DFT results

r2SCAN on HSE06 geometries run on ZrSiO4 (I41/amd), F on O's site next to La on Zr's site, charge -1, spin 1/2, about Cs symmetry, nucleus: O with 1 Si at 1.62 Å and 2 Zr at 2.06 to 2.35 Å, 2.35 Å from the atom with the most spin (remark: this charge is never the stable one; in a test radical the isotropic part was over 25% off the all-electron value) finished: ¹⁷O A_iso = 0.25 MHz, electron–nuclear dipolar coupling constant T for ¹⁷O (A∥ = A_iso + 2T) = -0.70 MHz
PBEsol on HSE06 geometries run on zircon-type HfSiO4, pair made of substitutional La on the Hf site and a Si-on-Hf antisite defect, charge -2, spin 1/2, about C1 symmetry, nucleus: O with 1 Si at 1.63 Å and 1 Hf at 2.09 Å, 2.2 Å from the atom with the most spin finished: ¹⁷O A_iso = -39.7 MHz, electron–nuclear dipolar coupling constant T for ¹⁷O (A∥ = A_iso + 2T) = -7.94 MHz, site spin magnetisation (Voronoi-cell integration) = 0.057 electrons
DD-PBE0 on HSE06 geometries run on monoclinic ZrO2, pair made of substitutional C on the O site and substitutional Sc on the Zr site, charge +1, spin 1, on the O site with 3 Zr at a mean 2.09 Å, about C1 symmetry, nucleus: O with 1 C at 1.31 Å, 1 Sc at 2.18 Å and 2 Zr at 2.22 to 2.86 Å, 1.31 Å from the atom with the most spin finished: ¹⁷O A_iso = -11.4 MHz, electron–nuclear dipolar coupling constant T for ¹⁷O (A∥ = A_iso + 2T) = 11.5 MHz, ¹⁷O CQ = -5.50 MHz, site spin magnetisation (Voronoi-cell integration) = 0.273 electrons
HSE06 run on tetragonal rutile SnO2, substitutional Mo on the Sn site, charge +1, spin 1/2, about D2h symmetry, nucleus: O with 1 Mo at 1.95 Å and 2 Sn at 2.15 Å, 1.95 Å from the atom with the most spin, mean of 2 alike finished: ¹⁷O A_iso = 2.68 MHz, electron–nuclear dipolar coupling constant T for ¹⁷O (A∥ = A_iso + 2T) = 1.51 MHz, ¹⁷O CQ = 3.81 MHz, η = 0.01, site spin magnetisation (Voronoi-cell integration) = -0.011 electrons, s-orbital spin population in the atom's PAW sphere = -0.001 electrons
HSE06 run on ferroelectric orthorhombic HfO2, substitutional Sc on the Hf site, charge 0, spin 1/2, about C1 symmetry, nucleus: O with 3 Hf at 2.10 to 2.19 Å and 1 Sc at 2.31 Å, 2.77 Å from the atom with the most spin (remark: a lower, rearranged state exists; the electron may be partly the host's own) finished: ¹⁷O A_iso = -4.01 MHz, electron–nuclear dipolar coupling constant T for ¹⁷O (A∥ = A_iso + 2T) = -4.01 MHz, ¹⁷O CQ = -1.46 MHz, η = 0.35, site spin magnetisation (Voronoi-cell integration) = 0.020 electrons, s-orbital spin population in the atom's PAW sphere = 0.001 electrons
PBEsol on HSE06 geometries run on MgO, pair made of substitutional Ti on the Mg site and an O monovacancy, charge 0, spin 1, about C4v symmetry, nucleus: O with 6 Mg at 2.10 to 2.11 Å, 4.59 Å from the atom with the most spin, mean of 4 alike finished: ¹⁷O A_iso = 1.99 MHz, electron–nuclear dipolar coupling constant T for ¹⁷O (A∥ = A_iso + 2T) = 0.12 MHz, ¹⁷O CQ = -0.17 MHz, site spin magnetisation (Voronoi-cell integration) = -0.002 electrons
r2SCAN on HSE06 geometries run on beta-Ga2O3 (C2/m), pair made of substitutional Al on the Ga site and substitutional Fe on the Ga site, charge +1, spin 2, on the Ga site with 6 O at a mean 2.00 Å and the Ga site with 6 O at a mean 2.00 Å, about C1 symmetry, nucleus: O with 1 Fe at 1.86 Å and 2 Ga at 1.88 to 1.89 Å, 1.86 Å from the atom with the most spin (remark: the ground state is unsure; in a test radical the isotropic part was over 25% off the all-electron value) finished: ¹⁷O A_iso = -7.67 MHz, electron–nuclear dipolar coupling constant T for ¹⁷O (A∥ = A_iso + 2T) = -3.31 MHz
PBEsol on HSE06 geometries run on rutile TiO2, pair made of substitutional Al on the Ti site and substitutional Mg on the Ti site, charge 0, spin 1/2, about C1 symmetry, nucleus: O with 3 Ti at 1.92 to 2.03 Å, 2.98 Å from the atom with the most spin (remark: a lower, rearranged state exists) finished: ¹⁷O A_iso = -3.96 MHz, electron–nuclear dipolar coupling constant T for ¹⁷O (A∥ = A_iso + 2T) = -8.22 MHz, ¹⁷O CQ = 1.28 MHz, site spin magnetisation (Voronoi-cell integration) = 0.051 electrons